monoclinic K<sub>3</sub>Fe(CN)<sub>6</sub> (space group P2<sub>1</sub>/c, No. 14) / r²SCAN / net magnetic moment μ: 0.06 μB per atom
Hf<sub>3</sub>Zr<sub>3</sub>NbN<sub>8</sub> (space group R-3m, No. 166) / r²SCAN / wavelength of the reflectance dip: 500 nm / R<sub>min</sub> at the reflectivity dip: 6 %
TlAgI<sub>2</sub> (space group I4/mcm, No. 140) / r2SCAN+rVV10 / K/μ: 2.48 / longitudinal elastic wave velocity (v<sub>l</sub>): 2.31 km s⁻¹ / shear wave velocity: 1.18 km s⁻¹ / average elastic wave velocity v<sub>m</sub>: 1.33 km s⁻¹ / characteristic Debye temperature Θ: 123 K / minimum lattice thermal conductivity: 0.25 W/(m K)
Li<sub>2</sub>Mg<sub>2</sub>RuPdSn<sub>2</sub> (space group P-4m2, No. 115) / r²SCAN / electric field gradient V<sub>zz</sub> at Mg: -0.43 ×10²¹ V/m² / Mg-site field-gradient asymmetry parameter: 0.87 / magnitude of C<sub>Q</sub>(Mg): 2.06 MHz / position of the highest-frequency peak in the magnesium NQR spectrum: 0.556 MHz / electric field gradient V<sub>zz</sub> at Ru: -0.66 ×10²¹ V/m² / Ru-site field-gradient asymmetry parameter: 0.00
Rh<sub>2</sub>NiSb (space group I4/mmm, No. 139) / r²SCAN / theoretical E<sub>g</sub>^SOC: 0.00 eV
InSnCl3 (space group R-3) / r2SCAN+rVV10 / E above hull: 60 meV per atom / cohesive energy per atom: 3.12 eV per atom / ρ: 3.73 g/cc / formation energy per atom including spin-orbit coupling: -1.100 eV per atom
CaRhIrP<sub>2</sub> (space group P3<sub>2</sub>21, No. 154) / r2SCAN shifted to the HSE06 gap / theoretical optical absorption onset relative to E<sub>g</sub>: 0.05 eV / absorption threshold for vertical transitions at α = 10 μm⁻¹: 0.86 eV / direct optical absorption coefficient α at λ = 589 nm: 61 per μm / ideal solar cell efficiency for a 0.5 μm thick absorber with direct absorption only: 21.3 %
Tl<sub>2</sub>Co(SeO<sub>4</sub>)<sub>2</sub>·6H<sub>2</sub>O (space group P2<sub>1</sub>/c, No. 14) / r2SCAN+U / mean Bader atomic volume of thallium: 31.4 Å³ / mean Bader atomic volume of cobalt: 9.4 Å³ / mean Bader atomic volume of hydrogen: 1.7 Å³ / mean Bader atomic volume of selenium: 8.7 Å³ / mean Bader atomic volume of oxygen: 17.4 Å³
Sr₃La₂PuN₆ (space group C2/m) / r²SCAN / magnetic polarization J: 0.11 T
Ca<sub>2</sub>Ir<sub>3</sub>Sn (space group R-3m, No. 166) / r²SCAN / width of the photon-energy range with hyperbolic dispersion: 0.00 eV / mean imaginary dielectric constant ε₂ due to interband transitions at wavelengths of 800 to 2500 nm: 57
C<sub>26</sub>H<sub>26</sub>Cd<sub>2</sub>N<sub>4</sub>O<sub>10</sub> (space group P-1, No. 2) / r2SCAN+rVV10 / single-crystal elastic constant C44: 5.6 GPa / single-crystal elastic constant C55: 15.5 GPa / single-crystal elastic constant C66: 6.9 GPa / single-crystal elastic constant C14: 0.7 GPa / single-crystal elastic constant C15: 8.0 GPa / single-crystal elastic constant C16: -5.1 GPa
ScU<sub>3</sub>O<sub>10</sub> (space group P-1, No. 2) / HSE / theoretical bandgap: 2.70 eV
Ba<sub>7</sub>RhAu<sub>4</sub> (space group Cm, No. 8) / r²SCAN (remark: metallic, and in good metals electrons carry most of the heat) / K/μ: 2.48 / longitudinal elastic wave velocity (v<sub>l</sub>): 2.36 km s⁻¹ / shear wave velocity: 1.21 km s⁻¹ / average elastic wave velocity v<sub>m</sub>: 1.35 km s⁻¹ / characteristic Debye temperature Θ: 119 K / minimum lattice thermal conductivity: 0.23 W/(m K)
La<sub>3</sub>PTe<sub>2</sub> (space group Immm, No. 71) / HSE / theoretical bandgap: 0.00 eV
Rb2PbZn2Se4 (space group C2/m) / r2SCAN+rVV10 / theoretical bandgap: 1.67 eV
MgNi2-type ScFe<sub>2</sub> / r²SCAN / compression modulus: 115 GPa